First-principles data

With r2SCAN+rVV10, we obtain for Fe13Ir3 in P4/mmm a V/N of 12.3 Å3/atom.